RPBE predicts that the Ni adatom on Ni/Si-terminated δ-Ni2Si(101) (unreconstructed surface, lowest-energy termination) (remark: not checked against measurements; uses lower magnetic states in which it wasn't relaxed) has an effective formation energy, measured from the perfectly stoichiometric bulk crystal at 300 °C of 0.49 eV.
PBEsol predicts that the Si adatom on Si-terminated C11b MoSi2(001) (ideal cut, lowest-energy termination) (remark: not checked against measurements; this ideal face wouldn't be stable in equilibrium; may not be converged with the cell's size) has an effective formation energy, measured from the perfectly stoichiometric bulk crystal at 300 °C of -0.42 eV.